Computed values

CuAg9 (space group P4/m, no. 83), (110) surface, 4.5 Å thick
functional: HSE06
remark: doubtful: the k-mesh, or the interpolation on it, may be too coarse
density of states N(E) averaged over approximately EF ± 0.2 eV: 0.201 states/eV per atom

Mn2Al5 (space group R-3m), neutral Mn vacancy, 28-atom cell
functional: LDA
density of states N(E) averaged over approximately EF ± 0.4 eV: 0.461 states/eV per atom

Hf3Zn3N (space group Fd-3m), Ta substituting for Hf, 1 in 12
functional: r2SCAN
ΔE_sub: 0.63 eV

V4SiSb2 (space group I4/mcm, no. 140), (101) surface, 10.5 Å thick
functional: HSE06
remark: doubtful: it includes the strain energy of another functional's geometry
surface energy per unit area: 1.57 J m⁻²

β1-Cu3Al (space group Fm-3m), Si substituting for Cu (next to 4 Al and 4 Cu), 1 in 24
functional: PBEsol
density of states N(E) averaged over approximately EF ± 0.4 eV: 0.261 states/eV per atom

AlAgCo2 (space group P3m1, no. 156), (11-20) surface, 5.4 Å thick
functional: r2SCAN
density of states N(E) averaged over approximately EF ± 0.2 eV: 0.608 states/eV per atom
spin polarization around the Fermi energy: -45.84 %
highest spin magnetic moment among all atomic sites: 2.155 μ_B

AgAu2 (space group Pnma, no. 62), neutral Au on the Ag site, supercell size: 24 atoms
functional: mBEEF
density of states N(E) averaged over approximately EF ± 0.4 eV: 0.257 states/eV per atom

Sn2LaBa3O9 (space group P-3m1, no. 164), In-on-Sn substitution, 1-in-4 replacement
functional: r²SCAN+SOC
density of states N(E) averaged over approximately EF ± 0.4 eV: 0.679 states/eV per atom

GaZnPu (space group Imma, no. 74)
functional: PET-OMat-S (machine-learned potential)
average volume per atom: 19.3 Å3/atom

Zn5MnHf6 (space group Immm, no. 71), (001) surface, 13.7 Å thick
functional: vdW-DF-cx
remark: doubtful: it includes the strain energy of another functional's geometry
surface energy per unit area: 2.22 J m⁻²

perovskite scandium chromite, neutral Cr vacancy, supercell size: 40 atoms
functional: r2SCAN
remark: not the ground state
calculated highest occupied to lowest unoccupied eigenvalue gap: 0.000 eV

A15-type V3Ge, Mg-on-Ge substitution, 1-in-8 replacement
functional: r2SCAN
a: 4.756 Å
⟨d⟩ from the doped site to its 12 NNs: 2.733 Å
ΔV_atom/V_atom: 1.250 %

Rh3Si (space group I4/mcm), (101) surface, 10.8 Å film
functional: HSE06
calculated energy band gap: 0.00 eV

In2Sc2S (space group R-3m, no. 166), (11-20) surface, 7.0 Å thick
functional: r2SCAN
surface energy per unit area: 0.90 J m⁻²

Sn2AuNi (space group Pmmn, no. 59)
functional: HSE03
density of states N(E) averaged over approximately EF ± 0.2 eV: 0.363 states/eV per atom

CdPbSe2 (space group P63mc, no. 186)
functional: PET-OMat-S (machine-learned potential)
remark: without LO-TO splitting
top zone-centre optical mode: 202 1/cm

Al4NiCo2 (space group R3m, no. 160), (11-20) surface, 6.8 Å thick
functional: PBEsol
electron work function: 4.23 eV

CrLa2O6 (space group C2/c, no. 15), S-on-O substitution (site 3 of 3), 1-in-24 replacement
functional: AM05
remark: doubtful: it includes the strain energy of another functional's geometry
ΔE_sub: 3.63 eV

NbTa2 (space group I4/mmm, no. 139), (100) surface, 6.6 Å thick
functional: r2SCAN
electron work function: 3.93 eV

InPt2Y (space group P21/m, no. 11), (010) surface, 8.7 Å thick
functional: r2SCAN
surface energy per unit area: 1.39 J m⁻²

InVSe2 (space group P-6m2), (11-20) surface, 4.9 Å film
functional: LDA
remark: doubtful: it includes the strain energy of another functional's geometry
surface energy per unit area: 0.99 J m⁻²

HfSSe (space group P21/m, no. 11), two-dimensional (2D) nanosheet, N = 2 layers
functional: HSEsol
optical absorption of the free-standing film at λ = 589 nm: 1.282 %
optical absorption of the free-standing film at λ = 193 nm: 24.77 %

AlCoTa4 (space group P4/mcc, no. 124), (110) surface, 8.8 Å thick
functional: MACE-MPA-0 (machine-learned potential)
surface energy per unit area: 2.39 J m⁻²

Al2YbGe2 (space group P-3m1, no. 164), (0001) surface, 6.7 Å thick
functional: r2SCAN
remark: doubtful
calculated energy band gap: 0.00 eV

AlIn2NP2 (space group Imm2, no. 44)
functional: HISS
calculated lowest direct band-gap energy E_dir: 1.053 eV

UPS (space group P4/nmm, no. 129), (100) surface, 7.4 Å thick
functional: PBEsol+D4
density of states N(E) averaged over approximately EF ± 0.2 eV: 1.822 states/eV per atom
spin polarization around the Fermi energy: 89.15 %
highest spin magnetic moment among all atomic sites: 1.625 μ_B

Co3Ta (space group I4/mmm, no. 139), (100) surface, 3.6 Å thick
functional: HSE06
net spin moment: 1.06 μB per atom

AuRh2Y2 (space group P4/mbm, no. 127)
functional: TM
density of states N(E) averaged over approximately EF ± 0.2 eV: 0.592 states/eV per atom

Co2Ir3 (space group R-3m, no. 166), (10-11) surface, 9.2 Å thick
functional: PBEsol
density of states N(E) averaged over approximately EF ± 0.2 eV: 1.465 states/eV per atom
spin polarization around the Fermi energy: -20.91 %
highest spin magnetic moment among all atomic sites: 1.715 μ_B

Ag9Mg2Sr (space group C2/m, no. 12), Zn-on-Ag substitution (site 1 of 3), 1-in-27 replacement
functional: r2SCAN
density of states N(E) averaged over approximately EF ± 0.4 eV: 0.325 states/eV per atom

CuMgP (space group P4/nmm, no. 129), (001) surface, 18.3 Å thick
functional: r2SCAN
surface energy per unit area: 0.83 J m⁻²

C40 CrSi2 (space group P6222), Sc substituting for Cr, 1 in 9
functional: PBEsol
remark: doubtful: the moment doesn't fit the electron count, so bands are partly filled on this k-mesh
total spin magnetic moment of the cell: 0.839 μ_B
highest spin magnetic moment among all atomic sites: 0.166 μ_B